Computed values

| compound | system | method | remark | result |
|---|---|---|---|---|
| free-standing (001) slab of tetragonal (P42/nmc) Hf0.5Zr0.5O2 with 5 cation layers | clean slab, Hf and Zr on alternating planes, indexed to a 3.6 × 3.6 × 5.2 Å bulk cell | r2SCAN+rVV10 | not checked against measurements | surface energy (mean of both faces) 1.69 J m-2; energy difference E − E_m (m: bulk monoclinic P21/c phase) 636.4 meV per cation; ΔE_bulk of the parent phase relative to the m-phase (P21/c) 94.5 meV per cation; magnitude of the vacuum potential step across the slab 0.01 eV |
| freestanding HfO2 membrane with (-101) faces and 8 cation layers, derived from the monoclinic P21/c polymorph | adsorbate density 2 H2O/35 Å² on each face | one-shot HSE06 on r2SCAN+rVV10 orbitals and geometries | the same calculation in r2SCAN+rVV10 missed its lab check | surface energy (mean of both faces, relative to the crystal and free H2O at 0 K) 0.13 J m-2; ΔE_ads per H2O vs. the bare slab (exothermic if negative) -1.449 eV |
| unsupported (100) nanosheet comprising 6 cationic layers of orthorhombic Pca21-ZrO2 | c as the polar axis, biaxial strain of -3%, no adsorbates | r2SCAN on r2SCAN+rVV10 geometries | not checked against measurements | surface energy (mean of both faces, relative to the equally strained crystal) 1.57 J m-2; ΔE vs. unstrained bulk m-phase (P21/c) 535.6 meV per cation; E_bulk(parent crystal, same strain) − E_bulk(monoclinic P21/c, unstrained) 139.1 meV per cation; magnitude of the vacuum potential step across the slab 0.00 eV |